First-principles data

| formula | space group | case | method | remark | result |
|---|---|---|---|---|---|
| Ta | #229 | suspended (111)-oriented film, 1.81 nm in thickness,, 19-layer slab | PBEsol on rescaled r2SCAN geometries | functionals differ widely on its moments | maximum atomic magnetic moment 0.00 μ_B |
| Os | #194 | freestanding NW (wire axis ∥ [0001], D = 1.5 nm), 54 atoms per unit cell | PBEsol on rescaled r2SCAN geometries | functionals differ widely on its moments | maximum atomic magnetic moment 0.29 μ_B; minimum atomic magnetic moment m<sub>min</sub> (negative when opposite to the largest moment) -0.15 μ_B; net total of the atom-resolved magnetic moments (54-atom cell) 3.12 μ_B |
| TiN | #225 | freestanding NW (wire axis ∥ [111], D = 0.48 nm), wire stoichiometry Ti<sub>7</sub>N<sub>7</sub>, 14 atoms in the 1D unit cell | DFT-r2SCAN | magnetic here, unlike the bulk, perhaps spuriously; another spin state competes | maximum atomic magnetic moment 0.23 μ_B; minimum atomic magnetic moment m<sub>min</sub> (negative when opposite to the largest moment) -0.12 μ_B; net total of the atom-resolved magnetic moments (14-atom cell) 0.33 μ_B |
| Si | #227 | decohesion at a (111) layer of interstitial helium atoms, 1.95 He atoms/nm² (1 per 4 primitive surface cells), charge-neutral supercell, cleaved between atomic layers 2.36 Å apart | DFT-r2SCAN | - | largest site magnetic moment with the two halves pulled rigidly apart by 1.4 Å 0.13 μ_B; largest site magnetic moment with the two halves pulled rigidly apart by 2.2 Å 0.24 μ_B; maximum atomic moment m<sub>max</sub> in the large-separation limit of rigid cleavage 0.26 μ_B |
| Fe | Im-3m | cleavage through a sheet of Ge on Fe sites in the (110) plane, 4.55 Ge per nm² or 1 per 4 primitive cells of the plane, neutral cell, cut between atomic planes 1.97 Å apart | DFT-PBEsol | - | largest site magnetic moment with the two halves pulled rigidly apart by 0.25 Å 2.38 μ_B; largest site magnetic moment with the two halves pulled rigidly apart by 0.45 Å 2.45 μ_B; largest site magnetic moment with the two halves pulled rigidly apart by 0.53 Å 2.47 μ_B; largest site magnetic moment with the two halves pulled rigidly apart by 0.65 Å 2.50 μ_B; largest site magnetic moment with the two halves pulled rigidly apart by 0.9 Å 2.53 μ_B; largest site magnetic moment with the two halves pulled rigidly apart by 1.4 Å 2.55 μ_B |
| CoSi<sub>2</sub> | #225 | freestanding NW (wire axis ∥ [100], D = 0.42 nm), wire stoichiometry Co<sub>2</sub>Si<sub>4</sub>, 6 atoms in the 1D unit cell | DFT-r2SCAN | magnetic here, unlike the bulk, perhaps spuriously | maximum atomic magnetic moment 0.95 μ_B; minimum atomic magnetic moment m<sub>min</sub> (negative when opposite to the largest moment) 0.00 μ_B; net total of the atom-resolved magnetic moments (6-atom cell) 1.90 μ_B |
| RuAl | Pm-3m | free-standing 0.8 nm diameter [110] nanowire, 16 atoms per repeat, as Al8Ru8 | PBEsol on rescaled r2SCAN geometries | - | maximum atomic magnetic moment 0.81 μ_B; minimum atomic magnetic moment m<sub>min</sub> (negative when opposite to the largest moment) -0.02 μ_B; net total of the atom-resolved magnetic moments (16-atom cell) 3.54 μ_B |
| WC | P-6m2 | free-standing 0.76 nm thick (10-10) film, 6 atomic layers, unlike faces with the top one C-terminated | PBEsol on rescaled r2SCAN geometries | a lower magnetic state may have been missed; functionals differ widely on its moments | maximum atomic magnetic moment 0.00 μ_B |
| Co | #194 | (10-10) cleavage, cleaved between atomic layers spaced 1.42 Å apart | DFT-PBEsol | - | largest site magnetic moment with the two halves pulled rigidly apart by 1.05 Å 1.81 μ_B; largest site magnetic moment with the two halves pulled rigidly apart by 1.4 Å 1.83 μ_B; largest site magnetic moment with the two halves pulled rigidly apart by 1.9 Å 1.84 μ_B; largest site magnetic moment with the two halves pulled rigidly apart by 2.6 Å 1.84 μ_B; largest site magnetic moment with the two halves pulled rigidly apart by 3.6 Å 1.83 μ_B; maximum atomic moment m<sub>max</sub> in the large-separation limit of rigid cleavage 1.83 μ_B |
| ZrN | #225 | suspended (111)-oriented film, 0.4 nm in thickness,, 3 atomic planes thick, zirconium outermost on each side | PBEsol on rescaled r2SCAN geometries | - | maximum atomic magnetic moment 0.19 μ_B; minimum atomic magnetic moment m<sub>min</sub> (negative when opposite to the largest moment) -0.01 μ_B; net total of the atom-resolved magnetic moments (3-atom cell) 0.37 μ_B |
| Mo | #229 | suspended (100)-oriented film, 1.1 nm in thickness,, 7-atomic-layer slab, ordered F adsorption on the top side at a coverage of 10.1 × 10¹⁴ atoms/cm² | DFT-r2SCAN | its moments are unsure; a lower magnetic state may have been missed | maximum atomic magnetic moment 0.00 μ_B |
| MoP | P-6m2 | free-standing 1.56 nm diameter [0001] nanowire, 42 atoms per repeat, as Mo21P21 | RPBE on rescaled r2SCAN geometries | functionals differ widely on its moments; its moments gain little, and may vanish with more k-points | maximum atomic magnetic moment 0.36 μ_B; minimum atomic magnetic moment m<sub>min</sub> (negative when opposite to the largest moment) -0.03 μ_B; net total of the atom-resolved magnetic moments (42-atom cell) 0.80 μ_B |
| Ru | #194 | suspended (10-10)-oriented film, 0.7 nm in thickness,, 6-atomic-layer slab, Ru-terminated on both sides with an unrelaxed first interlayer spacing of 0.78 Å | DFT-r2SCAN | magnetic here, unlike the bulk, perhaps spuriously; functionals differ widely on its moments | maximum atomic magnetic moment 0.42 μ_B; minimum atomic magnetic moment m<sub>min</sub> (negative when opposite to the largest moment) 0.01 μ_B; net total of the atom-resolved magnetic moments (6-atom cell) 0.94 μ_B |
| TiSi<sub>2</sub> | #70 | suspended (001)-oriented film, 0.21 nm in thickness,, 1-atomic-layer slab, shortest axis a, longest axis c | RPBE on rescaled r2SCAN geometries | - | maximum atomic magnetic moment 1.31 μ_B; minimum atomic magnetic moment m<sub>min</sub> (negative when opposite to the largest moment) 0.01 μ_B; net total of the atom-resolved magnetic moments (3-atom cell) 1.33 μ_B |
| Pt | #225 | suspended (110)-oriented film, 0.42 nm in thickness,, 3-layer slab | DFT-PBEsol | - | maximum atomic magnetic moment 0.49 μ_B; minimum atomic magnetic moment m<sub>min</sub> (negative when opposite to the largest moment) 0.18 μ_B; net total of the atom-resolved magnetic moments (3-atom cell) 1.16 μ_B |
| CoSi | #198 | freestanding NW (wire axis ∥ [100], D = 1.21 nm), wire stoichiometry Co<sub>24</sub>Si<sub>24</sub>, 48 atoms in the 1D unit cell | RPBE on rescaled r2SCAN geometries | functionals differ widely on its moments | maximum atomic magnetic moment 0.81 μ_B; minimum atomic magnetic moment m<sub>min</sub> (negative when opposite to the largest moment) -0.76 μ_B; net total of the atom-resolved magnetic moments (48-atom cell) 1.43 μ_B |